Simulation summary

## AlAuSe₂ in P4₂/m
GGA-PBEsol results
stiffness matrix element C13: 7.68 GPa
stiffness matrix element C33: 57.58 GPa
stiffness matrix element C44: 4.69 GPa
Poisson's ratio (Voigt–Reuss–Hill average): 0.293
isotropic aggregate V_P: 2.030 km/s
polycrystalline transverse sound velocity: 1.098 km/s

## Cu₂PdFe in P4mm
HSE results
remark: doubtful: the run may have ended in a false, metastable or unconverged electronic or spin state; without LO-TO splitting
highest Γ-point phonon frequency: 236 cm⁻¹

## RhNb in P4/mmm
GGA-PBEsol results
E_form: -0.43 eV atom⁻¹

## ordered Mg₀.₅Zn₀.₅Se in P4̄m2
GGA-PBEsol results
mean phonon thermal conductivity κ_ph at a temperature of 300 K: 12.79 W/(m·K)
lattice thermal conductivity perpendicular to the c axis at room temperature: 13.55 W/(m·K)
c-axis κ_lat at room temperature: 11.26 W/(m·K)
isotropic average of the lattice thermal conductivity tensor at room temperature in the absence of isotopic disorder: 13.41 W/(m·K)

## Ti₃Si₄C₇ in R3m, +2% isotropic strain within the (101̄0) plane
BEEF-vdW results
strain energy: 11.30 meV atom⁻¹
mean in-plane stress σ_∥ (positive = tensile): 7.650 GPa

## Mg2SeTe in R3m
HSE12 results
calculated energy gap: 2.88 eV

## MoNaCl₆ in R3̄, under uniaxial strain of +3% in the [0001] direction, other dimensions fixed
r²SCAN results
magnetic moment per atom: 0.12 Bohr magnetons per atom

## InBaSr₂ in P4mm
r²SCAN results
near-Fermi-level density of states (DOS, window half-width ≈ 0.2 eV): 0.747 states/eV per atom
Fermi-surface average of v_F: 3.384 10⁵ m/s

## GaInTeS₂ in Cmc2₁
BEEF-vdW results
mean atomic volume: 27.9 A^3/atom

## aluminum arsenate in I4̄, +3% isotropic strain within the (001) plane
HSE results
calculated minimum vertical band gap: 6.409 eV
strain energy: 2.804 meV atom⁻¹
mean in-plane stress σ_∥ (positive = tensile): 1.111 GPa

## ZrAs2O6F2 in P-3m1, at 2 GPa
rVV10 results
remark: doubtful: it relaxed to a cell whose proportions differ from the given one's by over 8%
frequency of the lowest Γ-point optical mode (negative values denote imaginary frequencies): 27.89 cm⁻¹

## Mo₂Ti₃ in R3̄m
SevenNet-0 (machine-learned potential) results
remark: without LO-TO splitting
highest Γ-point phonon frequency: 176 cm⁻¹